| Formula | Space group | Method | Result | measured |
|---|---|---|---|---|
| TaCuO₃F | P-1 | r2SCAN+U | Cu-projected spin moment magnitude from a calculation with spin-orbit coupling 0.73 μB | - |
| Ni₃Zr₂ | Fdd2 | r2SCAN | shear modulus G 38.4 GPa; Young's modulus (Y) 107 GPa; Poisson's ratio 0.39; crystal density 7.92 g/cm³; bulk modulus (K) 155 GPa; universal anisotropy index (5G_V/GR + KV/KR − 6) 1.1 | Ni3Zr2 (amorphous): density = 7.81 g/cm³ |
| Nd₄N₂S₃ | C2/m | r2SCAN | me* (DOS) 2.0 m0; NC (300 K) 7e+19 cm^-3; energy separation to the next conduction band 1.07 eV; valence-band hole effective mass 0.90 m0; valence band DOS mass 1.3 m0; effective density of states in the valence band at 300 K 3.6e+19 cm^-3 | - |
| Ga₄CuNi₃Y₂ | P-4m2 | r2SCAN | E_f -0.57 eV per atom | - |
| KMnPO4 | P-1 | r2SCAN+U | me* (DOS) 0.53 m0; NC (300 K) 9.7e+18 cm^-3; energy separation to the next conduction band of the same spin 1.26 eV; valence-band hole effective mass 20 m0; valence band DOS mass 11 m0; effective density of states in the valence band at 300 K 9.2e+20 cm^-3 | - |
| CuO₂F₃ | P2/m | r2SCAN+rVV10 | E_above_hull 26 meV atom⁻¹; E_coh per atom 3.21 eV per atom; crystal density 3.51 g/cm³ | - |
| MgLi₂TeSe₄ | Imma | r2SCAN | calculated minimum direct band gap with spin-orbit coupling 0.97 eV | - |
| Ba₂PoF₂ | I4/mmm | r2SCAN shifted to the HSE06 gap with spin–orbit coupling | refractive index extrapolated to infinite wavelength 2.16; ε∞ 4.67; 589 nm refractive index 2.35; birefringence Δn at long wavelengths 0.126; Δn(589 nm) 0.226; direct absorption edge (α = 1 μm⁻¹) 2.40 eV | - |
| TiCaCsBr₆ | C2 | r2SCAN+U+rVV10 | mean atomic spin moment of titanium including its induced spin density 1 μB | - |
| IrTa₂Se₆ | C2/m | r2SCAN+rVV10 | E_f -0.73 eV per atom | - |
| PtRu₂Y₄ | R-3m | r2SCAN | average Bader volume of Y 16.5 Å^3; average Bader volume of Ru 32.3 Å^3; average Bader volume of Pt 26.7 Å^3 | - |
| C₁₃H₁₀ClN₃O₃ | P-1 | r2SCAN+rVV10 | atomic volume 9.6 Å^3/atom | - |
| Re₂Sr₃O₉ | R-3m | r2SCAN | mean net atomic charge of Sr from Bader analysis 1.66 e; mean net atomic charge of Re from Bader analysis 2.79 e; mean net atomic charge of O from Bader analysis -1.17 e | - |
| Sc2Mg3Ag3 | R3m | r2SCAN | mean net atomic charge of Sc from Bader analysis 1.44 e; mean net atomic charge of Mg from Bader analysis 1.26 e; mean net atomic charge of Ag from Bader analysis -2.22 e | - |
| Hf₂Se₃ | C2/c | r2SCAN | interband part of Im ε(ω) at a photon energy of 3 eV 4.7; interband part of Im ε(ω) at a photon energy of 5 eV 7.6 | - |
| LaCuBr4 | C2/c | r2SCAN+rVV10 | atomic volume 29.2 Å^3/atom | - |